With WC, we obtain for RbKCa2F6 (space group Fm-3m) (+3% uniaxial strain along [001], other dimensions held) a strain energy of 5.552 meV atom⁻¹ and an applied uniaxial stress (σ > 0 for tension) of 3.280 GPa.
Calculations on hexagonal lithium peroxide (space group P6<sub>3</sub>/mmc) (+1.6% uniaxial strain along [11-20]) with PET-OMat-S (machine-learned potential) yield a strain energy of 0.866 meV atom⁻¹ and an applied uniaxial stress (σ > 0 for tension) of 2.161 GPa.
With PBEsol, we obtain for tribarium tungstate (Ba<sub>3</sub>WO<sub>6</sub>) (space group R-3) (-0.8% biaxial strain in the (0001) plane) a strain energy of 0.898 meV atom⁻¹ and a mean in-plane stress σ<sub>∥</sub> (positive = tensile) of -0.860 GPa.
With MACE-MPA-0 (machine-learned potential), we obtain for Pb1 Si1 Sn2 (space group Pmm2) (+0.75% biaxial strain in the (001) plane) a strain energy of 0.390 meV atom⁻¹ and a mean in-plane stress σ<sub>∥</sub> (positive = tensile) of 0.253 GPa.
With PET-MAD-S 1.6 (machine-learned potential), we obtain for tetragonal rutile stannic oxide (+1.6% biaxial strain in the (001) plane, other dimensions held) a strain energy of 7.631 meV atom⁻¹ and a mean in-plane stress σ<sub>∥</sub> (positive = tensile) of 6.037 GPa.
With Vashishta (force field), we obtain for 19H-silicon carbide (-1% biaxial strain in the (10-10) plane) a strain energy of 2.822 meV atom⁻¹ and a mean in-plane stress σ<sub>∥</sub> (positive = tensile) of -4.399 GPa.
Calculations on ordered GaP<sub>0.5</sub>Sb<sub>0.5</sub> (space group P-4m2) (+2% biaxial strain in the (001) plane) with PBEsol yield a strain energy of 6.276 meV atom⁻¹ and a mean in-plane stress σ<sub>∥</sub> (positive = tensile) of 2.001 GPa.
With PET-OMat-S (machine-learned potential), we obtain for Fe1 Mn1 Ni3 Pd3 (space group Amm2) (+1.5% biaxial strain in the (001) plane) a strain energy of 3.294 meV atom⁻¹ and a mean in-plane stress σ<sub>∥</sub> (positive = tensile) of 2.599 GPa.
With PET-OMat-S (machine-learned potential), we obtain for Mn2 Pb1 Sb1 (space group P-6m2) (+2% biaxial strain in the (0001) plane, other dimensions held) a strain energy of 8.104 meV atom⁻¹ and a mean in-plane stress σ<sub>∥</sub> (positive = tensile) of 2.916 GPa.
Calculations on 2H-zinc sulphide (-3.6% biaxial strain in the (11-20) plane, other dimensions held) with PBE yield a strain energy of 29.94 meV atom⁻¹ and a mean in-plane stress σ<sub>∥</sub> (positive = tensile) of -6.818 GPa.
With PBEsol, we obtain for As1 Cl1 Ga1 Li1 (space group I2<sub>1</sub>2<sub>1</sub>2<sub>1</sub>) (-1% biaxial strain in the (010) plane) a strain energy of 0.687 meV atom⁻¹ and a mean in-plane stress σ<sub>∥</sub> (positive = tensile) of -0.447 GPa.
Calculations on O6 Si2 Sn1 (space group C2) (+2.4% biaxial strain in the (100) plane, other dimensions held) with PBEsol yield a strain energy of 2.401 meV atom⁻¹ and a mean in-plane stress σ<sub>∥</sub> (positive = tensile) of 1.475 GPa.
With PBEsol, we obtain for 2H-silicon (-0.5% biaxial strain in the (10-10) plane) a strain energy of 0.682 meV atom⁻¹ and a mean in-plane stress σ<sub>∥</sub> (positive = tensile) of -1.081 GPa.
Calculations on Zn4S3Se (space group P3m1) (+2% uniaxial strain along [11-20]) with PET-OMat-S (machine-learned potential) yield a strain energy of 2.165 meV atom⁻¹ and an applied uniaxial stress (σ > 0 for tension) of 1.627 GPa.
Calculations on As2 Cd2 Sr1 (space group P-3m1) (-2.4% biaxial strain in the (0001) plane) with PET-MAD-S 1.6 (machine-learned potential) yield a strain energy of 10.53 meV atom⁻¹ and a mean in-plane stress σ<sub>∥</sub> (positive = tensile) of -2.811 GPa.
With rev-vdW-DF2, we obtain for ordered MoSSe<sub>0.25</sub>Te<sub>0.75</sub> (space group P3m1) (+1% biaxial strain in the (0001) plane) a strain energy of 2.592 meV atom⁻¹ and a mean in-plane stress σ<sub>∥</sub> (positive = tensile) of 2.077 GPa.
With PET-OMat-S+D3(BJ) (machine-learned potential), we obtain for ordered W<sub>0.5</sub>Mo<sub>0.5</sub>S<sub>0.5</sub>Se<sub>1.5</sub> (space group Cm) (-2.4% biaxial strain in the (100) plane) a strain energy of 16.38 meV atom⁻¹ and a mean in-plane stress σ<sub>∥</sub> (positive = tensile) of -5.842 GPa.
With LDA, we obtain for ordered Mg<sub>0.5</sub>Zn<sub>0.5</sub>O (space group R3m) (+1.2% uniaxial strain along [11-20]) a strain energy of 0.613 meV atom⁻¹ and an applied uniaxial stress (σ > 0 for tension) of 1.410 GPa.
Calculations on ordered Ge<sub>0.5</sub>Si<sub>2.5</sub>N<sub>4</sub> (space group Pm) (-2.4% biaxial strain in the (010) plane) with GFN1-xTB (tight binding) yield a strain energy of 16.35 meV atom⁻¹ and a mean in-plane stress σ<sub>∥</sub> (positive = tensile) of -9.613 GPa.
With MS2, we obtain for As1 Li1 Mg1 (space group F-43m) (-0.75% uniaxial strain along [001]) a strain energy of 0.320 meV atom⁻¹ and an applied uniaxial stress (σ > 0 for tension) of -0.678 GPa.
Calculations on Cd1 Mg2 O6 Zn3 (space group Pmmm) (-1.6% biaxial strain in the (001) plane) with PBEsol yield a strain energy of 5.340 meV atom⁻¹ and a mean in-plane stress σ<sub>∥</sub> (positive = tensile) of -5.052 GPa.
Calculations on Li3CuB4C4 (space group P2/m) (+3% uniaxial strain along [001]) with PBE yield a strain energy of 1.153 meV atom⁻¹ and an applied uniaxial stress (σ > 0 for tension) of 1.542 GPa.
Calculations on calcium lanthanum sulfide (CaLa<sub>2</sub>S<sub>4</sub>) (space group I-42d) (+1% biaxial strain in the (001) plane) with SevenNet-0 (machine-learned potential) yield a strain energy of 1.661 meV atom⁻¹ and a mean in-plane stress σ<sub>∥</sub> (positive = tensile) of 1.099 GPa.
Calculations on Fe4 Mn1 Ni11 (space group Cm) (-1.2% biaxial strain in the (010) plane) with MEAM (force field) yield a strain energy of 2.459 meV atom⁻¹ and a mean in-plane stress σ<sub>∥</sub> (positive = tensile) of -2.934 GPa.
Calculations on ordered BaHf<sub>0.5</sub>Zr<sub>0.5</sub>O<sub>3</sub> (space group P4/mmm) (-1% uniaxial strain along [110]) with SevenNet-0 (machine-learned potential) yield a strain energy of 1.080 meV atom⁻¹ and an applied uniaxial stress (σ > 0 for tension) of -2.292 GPa.
Calculations on sphalerite zinc telluride (+1% biaxial strain in the (001) plane, other dimensions held) with PBE yield a strain energy of 1.516 meV atom⁻¹ and a mean in-plane stress σ<sub>∥</sub> (positive = tensile) of 0.928 GPa.
Calculations on Hf4CP4 (space group I4/mmm) (-3.6% biaxial strain in the (001) plane) with PBE yield a strain energy of 35.68 meV atom⁻¹ and a mean in-plane stress σ<sub>∥</sub> (positive = tensile) of -6.800 GPa.
Calculations on kesterite-type copper zinc tin sulfide (+1.12% shear strain between [100] and [001]) with PBE yield a strain energy of 0.329 meV atom⁻¹ and a shearing stress of 0.465 GPa.
With PET-OMAD-S (machine-learned potential), we obtain for C2 Mo1 Zr1 (space group P4/mmm) (-0.75% biaxial strain in the (001) plane) a strain energy of 2.458 meV atom⁻¹ and a mean in-plane stress σ<sub>∥</sub> (positive = tensile) of -4.718 GPa.
Calculations on wurtzite BeTe (space group P63mc) (+1.5% uniaxial strain along [11-20]) with PBEsol yield a strain energy of 1.564 meV atom⁻¹ and an applied uniaxial stress (σ > 0 for tension) of 1.523 GPa.
With Stillinger-Weber (force field), we obtain for Cd1 S6 Zn5 (space group R3m) (-1% uniaxial strain along [0001]) a strain energy of 0.549 meV atom⁻¹ and an applied uniaxial stress (σ > 0 for tension) of -0.881 GPa.
With r2SCAN, we obtain for Hf5 N6 Zr1 (space group P-6m2) (-3% biaxial strain in the (0001) plane, other dimensions held) (remark: doubtful) a strain energy of 50.84 meV atom⁻¹.